| Formula | System | Functional | Average Born effective charge of Sr [e] | Average Born effective charge of Hf [e] | Average Born effective charge of Zr [e] | Average Born effective charge of O [e] |
|---|---|---|---|---|---|---|
| polar orthorhombic (Pca21) Hf0.5Zr0.5O2 with Sr on 3.12% of the cation sites and compensating vacancies on 1.56% of the O sites | (001) film at +1% biaxial strain, one quasi-random Zr16Hf15SrO63 cell | r2SCAN+rVV10 | 2.64 | 5.22 | 5.29 | -2.63 |